In at the Σ11 (113)[1-10] symmetric tilt grain boundary in bcc Mo, one segregated atom for every 0.99 nm² of boundary by RPBE (remark: the same calculation in r2SCAN missed its lab check) -> segregation energy from a substitutional site in bulk Mo (negative if bound) (most stable site) -1.50 eV